Computed values

According to transition-state theory on rev-vdW-DF2//r2SCAN+rVV10, CF3C2H4SH adsorbed on amorphous SiO₂ with 4.1 OH per 100 Å² of surface (supercell area 1.45 nm², p_gas = 10 Pa) (remark: not checked against measurements; one patch of a glass that a learned potential made; the slab has a lower form) has a log10(θ) at adsorption-desorption equilibrium for the intact molecule, 250 °C, reactions ignored of -7.5.